formula, symmetry, case, theory, remark, result
BiHoNi, "F-43m, #216", -, CHGNet 0.3.0 (machine-learned potential), -, volume 23 Å³/atom
CNNb2Ru2, "Imma, #74", -, DFT-HSE06, -, formation energy -0.6 eV/atom
Br5HfITi, "Cm, #8", -, DFT-r2SCAN, -, largest spin moment on one atom 1.482 μB
I6Na2SbTl, "R3, #146", "Pb atom occupying a Na lattice site (PbNa) (site 1 of 2), 1 in 8", DFT-r2SCAN, -, lattice constant a 8.074 Å; lattice constant c 22.45 Å; mean distance from the doped site to its 6 nearest neighbours 3.253 Å; change in volume per atom 1.413 %
RhSn2, -, "(101)-oriented slab, about 11 Å thick, with Pb for the outermost Sn", DFT-r2SCAN, -, work function 4.1 eV
IrPTi, "Pnma, #62", -, BLYP, -, density of states within about 0.4 eV of the Fermi level 0.405 states/eV per atom
Mn3Nb2Rh, "P63/mmc, #194", "Cu atom occupying a Rh lattice site (CuRh), 1 in 6", DFT-HSE06, -, substitution energy 1.2 eV
Cd3HgS5Zn(11-20) surface, "R3m, #160", 6.1 Å film, DFT-HSE06, -, ionization potential 6.4 eV
CrNi7, P-6m2, "Cu substituting for Ni (site 1 of 3), 1 in 21", DFT-PBEsol, doubtful, net spin moment of the cell 2.779 μB
MnRhNiAl, F-43m, "(110) surface, 8.3 Å film", DFT-PBEsol, -, magnetic moment 1.1 μB/atom
GaPd3Pt12, "P4/mmm, #123", "neutral Pt vacancy defect (VPt) (site 4 of 5), 32-atom cell", vdW-DF2, -, density of states within about 0.4 eV of the Fermi level 1.206 states/eV per atom
AgAu2Pd7Sn2, "Cm, #8", -, MS-PBEl, -, density of states within about 0.4 eV of the Fermi level 0.445 states/eV per atom
Co3Ga2Al2, R-3m, -, DFT-r2SCAN, without LO-TO splitting, highest zone-center phonon 370 cm-1
dipotassium hexafluoronickelate (K2NiF6), "Fm-3m, #225", "neutral F vacancy defect (VF), 36-atom cell", DFT-HSE06, -, mean outward shift of the defect site's first shell of neighbours -0.106 Å; largest shift of a host atom 0.279 Å
Pt12GaPbAl2, I4/mmm, -, revTPSS, -, formation energy -0.5 eV/atom
GeIrY, "Pnma, #62", "neutral Ge vacancy defect (VGe), 24-atom cell, from the pure elements", DFT-HSE06, doubtful: it includes the strain energy of another functional's geometry, formation energy 3.2 eV
AsCsZn(11-20) surface, "P-6m2, #187", 4.2 Å film, vdW-DF3-opt1, -, electron affinity 1.9 eV
NiPt2Si3Ti3(100) surface, "Imm2, #44", 8.1 Å film, DFT-PBEsol, -, surface energy 2.4 J/m2
Fe4MnNi5(101) surface, "P4/m, #83", 8.9 Å film, DFT-PBEsol, -, density of states within about 0.2 eV of the Fermi level 0.917 states/eV per atom; spin polarisation near the Fermi level -36.54 %; largest spin moment on one atom 3.076 μB
Ba2O8Sn3(110) surface, "C2/m, #12", 5.7 Å film, DFT-HSE06, -, calculated band gap 3.6 eV
GeZr2, "P31m, #157", "neutral Zr vacancy defect (VZr) (11-fold site), 27-atom cell", optB88-vdW, -, density of states within about 0.4 eV of the Fermi level 0.835 states/eV per atom
Fe3Mn5, "Cmmm, #65", "neutral interstitial N atom (N_i), 32-atom cell", DFT-PBEsol, doubtful, density of states within about 0.4 eV of the Fermi level 1.116 states/eV per atom; spin polarisation near the Fermi level -13.98 %; net spin moment of the cell 0.425 μB; largest spin moment on one atom 1.497 μB
lanthanum orthovanadate (LaVO4), "I41/a, #88", "(001) slab, 8.9 Å film", DFT-r2SCAN, -, surface energy 0.7 J/m2
As2In4NSb, "R3m, #160", "neutral Sb-on-In antisite defect (SbIn) (next to 1 As and 3 N), 32-atom cell", rev-vdW-DF2, -, density of states within about 0.4 eV of the Fermi level 0.162 states/eV per atom
NiRh4(101) surface, "I4/m, #87", 9.4 Å film, r2SCAN-L, doubtful: it includes the strain energy of another functional's geometry, surface energy 2.5 J/m2
AgSeTeY, "P2/m, #10", -, DFT-HSE06, -, calculated band gap 1.3 eV
SrAu3Sn2, P-1, "neutral Sn vacancy (7-fold site), 24-atom cell", DFT-HSE06, -, density of states within about 0.4 eV of the Fermi level 0.285 states/eV per atom
Sc2Y3(11-20) surface, "R-3m, #166", 5.1 Å film, HSEsol, -, density of states within about 0.2 eV of the Fermi level 1.687 states/eV per atom
Au2Nb, "P6/mmm, #191", "Ag atom occupying a Nb lattice site (AgNb), 1 in 9", DFT-PBEsol, -, density of states within about 0.4 eV of the Fermi level 0.402 states/eV per atom
MgNiSn2(100) surface, "Cmmm, #65", 9.2 Å film, HSE12s, -, work function 4.2 eV
Ag2Cu3, P4/mmm, "(100) surface, 6.9 Å film", DFT-HSE06, -, density of states within about 0.2 eV of the Fermi level 0.215 states/eV per atom
zirconium monosulfide (ZrS), "P4/nmm, #129", -, BEEF-vdW, -, density of states within about 0.4 eV of the Fermi level 0.627 states/eV per atom